First-principles data

When the 18 Zn atoms in amorphous phase of In-Ga-Zn-O with 1:2:1 cation stoichiometry (defect-free, quenched sample 2) is calculated with r²SCAN (remark: such values missed their lab check; a learned potential made the glass), the overall mean magnitude of the ⁶⁷Zn NMR quadrupolar coupling C_Q is 21.6 MHz, the mean absolute value of C_Q (e²qQ/h) for ⁶⁷Zn in the 11 ZnO4 polyhedra is 20.0 MHz and the mean absolute value of C_Q (e²qQ/h) for ⁶⁷Zn in the 7 ZnO5 polyhedra is 24.2 MHz. When a pair of neutral Mg and Cd atoms in vacuum (lowest electronic state found, spin-unrestricted) is calculated with scalar-relativistic r2SCAN (remark: spin-contaminated, so the true ground state's may differ), the difference between the numbers of majority- and minority-spin electrons at 1 Å is 2. When Y-site W in yttrium aluminum garnet (Y3Al5O12) is calculated with G0W0@r2SCAN + r2SCAN relaxation energies (remark: spin-orbit coupling matters here, and is left out; less sure for a partly filled d or f shell; an unsure finite-size correction; the host's gap may be too narrow; not converged with the cell's size; not checked against measurements), the triple donor level (3+/2+) above Ev is 1.91 eV. We ran optB88-vdW//rev-vdW-DF2 on the H-transfer step from adsorbed CHNH2 to the Ru(10-11) surface, CHNH2* → CHNH* + H* (remark: the same calculation in rev-vdW-DF2 missed its lab check) and found that its intrinsic activation energy of the surface step, from the adsorbed reactant is 0.72 eV. We ran r²SCAN on an O atom (bonded to 3 Ga; 3.99 Å from the defect) at an O vacancy (charge 0; the missing O was bonded to 3 Ga; nearest metals Ga at 1.6 Å, Ga at 1.6 Å, Ga at 1.9 Å, Ga at 3.4 Å and Ga at 3.5 Å) in amorphous Ga2O3 (a-Ga2O3) (remark: not checked against measurements; a learned potential made the glass; with the core hole its sign may differ) and found that its initial-state O 1s core-level binding energy shift relative to the O average in the defect-free film is -0.21 eV and its O 1s binding energy shift without final-state effects, relative to the same atom in the absence of the defect is -0.23 eV. We ran r2SCAN ΔSCF on an O atom (of a hydroxyl; neighbours Ga at 1.88 Å (which has 4 O), Zn at 2.03 Å (4 O), Zn at 2.14 Å (6 O); H at 1.020 Å; 1.02 Å from the defect) at interstitial H (charge +1; as a hydroxyl; nearest metals Ga at 2.3 Å, Ga at 2.3 Å, Zn at 2.7 Å, In at 2.8 Å and Zn at 3.0 Å) in amorphous In-Ga-Zn oxide (In:Ga:Zn = 2:1:2) (remark: a learned potential made the glass; without the cell's charged background, about 0.2 eV higher per unit of positive charge) and found that its O 1s core-level shift (CLS) from the mean O binding energy in the pristine film is 1.49 eV. When a single Ru adatom on freestanding graphene with a divacancy passivated by 4 H atoms, one per edge atom (where it lands) is calculated with r2SCAN+rVV10, the net Bader charge of Ru is 0.40 e, the Hirshfeld spin population of Ru, N↑ − N↓ is 0.00 μB, the total spin magnetic moment is 0 μB and the d_min(Ru–C) is 2.06 Å. We ran RPBE//r2SCAN+rVV10 on the reaction O(g) → O(surface) on Cu(111) surface carrying 18.2 adsorbed oxygen atoms per nm², with no termination before adsorption (0.66 nm² cell) (remark: r2SCAN+rVV10 missed its lab check; a rebuilt layer, which a real surface needn't reach; r2SCAN+rVV10's magnetism here may be an artefact) and found that its avg. reaction energy, zero to current coverage is -3.78 eV.